Relaxed structures from a DFT study of cyclo[CH2CH2CH2CH2CH2CH2] adsorbed on Pt(111)

They can include metastable forms and reference structures, such as a clean host or a free molecule. Learned potentials proposed many of the starting structures, and made any amorphous part.

A slab (C6H12Pt76), relaxed in rev-vdW-DF2 with the first 38 atoms held:
94
Lattice="12.1874 0 0 -6.0937 10.5546 0 0 0 27.5" pbc="T T F"
Pt 0 0 6
Pt 4.811 0.555 6
Pt 9.622 1.111 6
Pt 2.245 1.667 6
Pt 7.056 2.222 6
Pt -0.321 2.777 6
Pt 4.49 3.333 6
Pt 9.301 3.889 6
Pt 1.924 4.444 6
Pt 6.735 5 6
Pt -0.641 5.555 6
Pt 4.169 6.111 6
Pt -3.207 6.666 6
Pt 1.604 7.222 6
Pt 6.414 7.777 6
Pt -0.962 8.333 6
Pt 3.849 8.888 6
Pt -3.528 9.444 6
Pt 1.283 9.999 6
Pt 3.207 0.37 8.283
Pt 8.018 0.926 8.283
Pt 0.641 1.481 8.283
Pt 5.452 2.037 8.283
Pt 10.263 2.592 8.283
Pt 2.886 3.148 8.283
Pt 7.697 3.703 8.283
Pt 0.321 4.259 8.283
Pt 5.132 4.814 8.283
Pt -2.245 5.37 8.283
Pt 2.566 5.925 8.283
Pt 7.377 6.481 8.283
Pt 0 7.036 8.283
Pt 4.811 7.592 8.283
Pt -2.566 8.147 8.283
Pt 2.245 8.703 8.283
Pt -5.132 9.258 8.283
Pt -0.321 9.814 8.283
Pt 4.49 10.369 8.283
Pt 1.604 0.179 10.542
Pt 6.414 0.738 10.542
Pt 11.226 1.288 10.542
Pt 3.849 1.847 10.542
Pt 8.661 2.402 10.544
Pt 1.285 2.958 10.543
Pt 6.097 3.515 10.541
Pt -1.281 4.066 10.541
Pt 3.529 4.626 10.546
Pt 8.343 5.181 10.542
Pt 0.965 5.736 10.546
Pt 5.774 6.291 10.546
Pt -1.602 6.849 10.541
Pt 3.208 7.401 10.547
Pt -4.166 7.957 10.542
Pt 0.644 8.512 10.545
Pt 5.455 9.067 10.543
Pt -1.923 9.626 10.542
Pt 2.886 10.18 10.543
Pt 0.008 0.004 12.841
Pt 4.819 0.554 12.841
Pt 9.626 1.115 12.841
Pt 2.254 1.658 12.836
Pt 7.064 2.224 12.841
Pt -0.323 2.774 12.835
Pt 4.507 3.322 12.833
Pt 9.305 3.89 12.84
Pt 1.926 4.436 12.841
Pt 6.748 4.998 12.839
Pt -0.653 5.556 12.832
Pt 4.186 6.115 12.846
Pt -3.205 6.669 12.841
Pt 1.602 7.233 12.845
Pt 6.426 7.785 12.838
Pt -0.965 8.337 12.838
Pt 3.86 8.904 12.835
Pt -3.522 9.445 12.839
Pt 1.289 10.01 12.838
H 1.916 4.468 14.943
H 4.048 6.044 15.013
H 1.624 7.107 14.99
H 3.984 3.838 16.119
C 1.922 4.51 16.078
H 0.028 5.571 16.073
C 3.959 6.01 16.141
C 1.641 7.025 16.121
H 3.506 8.133 16.212
H 1.495 3.544 16.39
C 3.371 4.657 16.532
C 1.037 5.677 16.506
H 4.992 6.118 16.507
H 1.013 7.86 16.469
C 3.087 7.183 16.583
H 3.41 4.556 17.634
H 0.913 5.644 17.606
H 3.102 7.241 17.689

A slab (C6H12Pt76), relaxed in rev-vdW-DF2 with the first 38 atoms held:
94
Lattice="12.1874 0 0 -6.0937 10.5546 0 0 0 27.5" pbc="T T F"
Pt 0 0 6
Pt 4.811 0.555 6
Pt 9.622 1.111 6
Pt 2.245 1.667 6
Pt 7.056 2.222 6
Pt -0.321 2.777 6
Pt 4.49 3.333 6
Pt 9.301 3.889 6
Pt 1.924 4.444 6
Pt 6.735 5 6
Pt -0.641 5.555 6
Pt 4.169 6.111 6
Pt -3.207 6.666 6
Pt 1.604 7.222 6
Pt 6.414 7.777 6
Pt -0.962 8.333 6
Pt 3.849 8.888 6
Pt -3.528 9.444 6
Pt 1.283 9.999 6
Pt 3.207 0.37 8.283
Pt 8.018 0.926 8.283
Pt 0.641 1.481 8.283
Pt 5.452 2.037 8.283
Pt 10.263 2.592 8.283
Pt 2.886 3.148 8.283
Pt 7.697 3.703 8.283
Pt 0.321 4.259 8.283
Pt 5.132 4.814 8.283
Pt -2.245 5.37 8.283
Pt 2.566 5.925 8.283
Pt 7.377 6.481 8.283
Pt 0 7.036 8.283
Pt 4.811 7.592 8.283
Pt -2.566 8.147 8.283
Pt 2.245 8.703 8.283
Pt -5.132 9.258 8.283
Pt -0.321 9.814 8.283
Pt 4.49 10.369 8.283
Pt 1.609 0.181 10.542
Pt 6.418 0.736 10.545
Pt 11.229 1.292 10.542
Pt 3.851 1.85 10.542
Pt 8.66 2.405 10.542
Pt 1.284 2.958 10.542
Pt 6.094 3.517 10.542
Pt -1.281 4.067 10.543
Pt 3.529 4.625 10.542
Pt 8.341 5.181 10.544
Pt 0.965 5.737 10.544
Pt 5.777 6.294 10.542
Pt -1.6 6.845 10.542
Pt 3.209 7.404 10.546
Pt -4.164 7.959 10.542
Pt 0.646 8.514 10.546
Pt 5.454 9.069 10.545
Pt -1.921 9.627 10.542
Pt 2.889 10.18 10.546
Pt 0.014 0.011 12.837
Pt 4.81 0.562 12.838
Pt 9.635 1.131 12.833
Pt 2.253 1.671 12.839
Pt 7.064 2.236 12.838
Pt -0.31 2.785 12.841
Pt 4.499 3.334 12.84
Pt 9.308 3.896 12.841
Pt 1.935 4.44 12.837
Pt 6.745 5.004 12.841
Pt -0.641 5.555 12.837
Pt 4.187 6.102 12.833
Pt -3.201 6.67 12.841
Pt 1.607 7.216 12.843
Pt 6.43 7.777 12.838
Pt -0.971 8.335 12.833
Pt 3.868 8.895 12.843
Pt -3.524 9.449 12.841
Pt 1.283 10.013 12.844
H 1.637 7.284 14.974
H 3.765 8.868 14.981
H 1.331 9.92 14.981
H 9.326 0.423 16.14
H 3.731 6.685 16.127
C 1.663 7.346 16.106
H -0.235 8.399 16.125
C 3.694 8.856 16.113
C 1.371 9.86 16.112
H 1.247 6.384 16.445
H 6.839 0.144 16.456
C 3.119 7.507 16.535
C 0.782 8.516 16.534
H 4.733 8.976 16.457
C 2.825 10.034 16.543
H 3.175 7.426 17.638
H 0.683 8.502 17.637
H 2.861 10.12 17.646

A slab (C6H12Pt76), relaxed in rev-vdW-DF2 with the first 38 atoms held:
94
Lattice="12.1874 0 0 -6.0937 10.5546 0 0 0 27.5" pbc="T T F"
Pt 0 0 6
Pt 4.811 0.555 6
Pt 9.622 1.111 6
Pt 2.245 1.667 6
Pt 7.056 2.222 6
Pt -0.321 2.777 6
Pt 4.49 3.333 6
Pt 9.301 3.889 6
Pt 1.924 4.444 6
Pt 6.735 5 6
Pt -0.641 5.555 6
Pt 4.169 6.111 6
Pt -3.207 6.666 6
Pt 1.604 7.222 6
Pt 6.414 7.777 6
Pt -0.962 8.333 6
Pt 3.849 8.888 6
Pt -3.528 9.444 6
Pt 1.283 9.999 6
Pt 3.207 0.37 8.283
Pt 8.018 0.926 8.283
Pt 0.641 1.481 8.283
Pt 5.452 2.037 8.283
Pt 10.263 2.592 8.283
Pt 2.886 3.148 8.283
Pt 7.697 3.703 8.283
Pt 0.321 4.259 8.283
Pt 5.132 4.814 8.283
Pt -2.245 5.37 8.283
Pt 2.566 5.925 8.283
Pt 7.377 6.481 8.283
Pt 0 7.036 8.283
Pt 4.811 7.592 8.283
Pt -2.566 8.147 8.283
Pt 2.245 8.703 8.283
Pt -5.132 9.258 8.283
Pt -0.321 9.814 8.283
Pt 4.49 10.369 8.283
Pt 1.608 0.181 10.542
Pt 6.417 0.739 10.542
Pt 11.226 1.294 10.542
Pt 3.85 1.847 10.542
Pt 8.66 2.406 10.542
Pt 1.285 2.956 10.543
Pt 6.095 3.514 10.542
Pt -1.28 4.07 10.544
Pt 3.531 4.626 10.544
Pt 8.343 5.183 10.542
Pt 0.966 5.734 10.542
Pt 5.775 6.293 10.546
Pt -1.598 6.849 10.542
Pt 3.212 7.403 10.546
Pt -4.167 7.959 10.545
Pt 0.645 8.516 10.542
Pt 5.455 9.069 10.546
Pt -1.919 9.625 10.542
Pt 2.89 10.18 10.545
Pt 0.014 0.02 12.833
Pt 4.819 0.56 12.839
Pt 9.63 1.125 12.838
Pt 2.256 1.674 12.841
Pt 7.066 2.223 12.841
Pt -0.314 2.785 12.841
Pt 4.501 3.329 12.837
Pt 9.311 3.893 12.841
Pt 1.925 4.444 12.837
Pt 6.754 4.991 12.833
Pt -0.635 5.559 12.841
Pt 4.173 6.105 12.843
Pt -3.191 6.667 12.837
Pt 1.596 7.225 12.834
Pt 6.434 7.784 12.843
Pt -0.957 8.338 12.841
Pt 3.849 8.902 12.845
Pt -3.513 9.456 12.837
Pt 1.282 10.006 12.838
H 4.207 6.179 14.977
H 6.336 7.762 14.975
H 3.901 8.814 14.99
H 6.308 5.577 16.117
C 4.24 6.238 16.109
H 2.342 7.291 16.143
C 6.271 7.748 16.108
C 3.948 8.752 16.121
H 5.81 9.869 16.14
H 3.826 5.276 16.448
H 7.312 7.867 16.446
C 5.698 6.398 16.53
C 3.362 7.408 16.545
C 5.404 8.926 16.544
H 3.325 9.59 16.47
H 5.761 6.314 17.632
H 3.271 7.392 17.649
H 5.447 9.009 17.647

A slab (C6H12Pt76), relaxed in rev-vdW-DF2 with the first 38 atoms held:
94
Lattice="12.1874 0 0 -6.0937 10.5546 0 0 0 27.5" pbc="T T F"
Pt 0 0 6
Pt 4.811 0.555 6
Pt 9.622 1.111 6
Pt 2.245 1.667 6
Pt 7.056 2.222 6
Pt -0.321 2.777 6
Pt 4.49 3.333 6
Pt 9.301 3.889 6
Pt 1.924 4.444 6
Pt 6.735 5 6
Pt -0.641 5.555 6
Pt 4.169 6.111 6
Pt -3.207 6.666 6
Pt 1.604 7.222 6
Pt 6.414 7.777 6
Pt -0.962 8.333 6
Pt 3.849 8.888 6
Pt -3.528 9.444 6
Pt 1.283 9.999 6
Pt 3.207 0.37 8.283
Pt 8.018 0.926 8.283
Pt 0.641 1.481 8.283
Pt 5.452 2.037 8.283
Pt 10.263 2.592 8.283
Pt 2.886 3.148 8.283
Pt 7.697 3.703 8.283
Pt 0.321 4.259 8.283
Pt 5.132 4.814 8.283
Pt -2.245 5.37 8.283
Pt 2.566 5.925 8.283
Pt 7.377 6.481 8.283
Pt 0 7.036 8.283
Pt 4.811 7.592 8.283
Pt -2.566 8.147 8.283
Pt 2.245 8.703 8.283
Pt -5.132 9.258 8.283
Pt -0.321 9.814 8.283
Pt 4.49 10.369 8.283
Pt 1.606 0.179 10.542
Pt 6.417 0.738 10.545
Pt 11.229 1.294 10.542
Pt 3.852 1.848 10.545
Pt 8.661 2.404 10.545
Pt 1.287 2.959 10.544
Pt 6.096 3.515 10.544
Pt -1.276 4.071 10.54
Pt 3.532 4.625 10.545
Pt 8.34 5.181 10.546
Pt 0.966 5.738 10.542
Pt 5.776 6.292 10.545
Pt -1.6 6.846 10.543
Pt 3.207 7.406 10.54
Pt -4.168 7.958 10.545
Pt 0.642 8.515 10.542
Pt 5.452 9.071 10.542
Pt -1.924 9.621 10.54
Pt 2.888 10.182 10.544
Pt 0.007 0.005 12.839
Pt 4.814 0.547 12.834
Pt 9.638 1.111 12.838
Pt 2.243 1.667 12.837
Pt 7.072 2.217 12.842
Pt -0.314 2.782 12.841
Pt 4.483 3.337 12.842
Pt 9.321 3.895 12.834
Pt 1.921 4.452 12.838
Pt 6.747 5.018 12.842
Pt -0.634 5.562 12.84
Pt 4.169 6.126 12.834
Pt -3.193 6.679 12.838
Pt 1.61 7.226 12.84
Pt 6.422 7.793 12.838
Pt -0.953 8.336 12.84
Pt 3.857 8.894 12.841
Pt -3.521 9.449 12.841
Pt 1.294 9.994 12.838
H 6.988 2.276 14.98
H 4.556 3.336 14.969
H 6.691 4.909 14.986
H 5.073 1.217 16.116
C 6.939 2.328 16.111
C 4.62 3.34 16.102
H 8.551 3.782 16.148
C 6.656 4.842 16.116
H 4.59 5.51 16.128
H 3.577 3.222 16.437
H 7.558 1.484 16.454
C 5.481 2.155 16.529
C 7.529 3.666 16.547
C 5.197 4.684 16.535
H 7.072 5.801 16.464
H 5.436 2.061 17.631
H 5.133 4.76 17.638
H 7.617 3.674 17.651
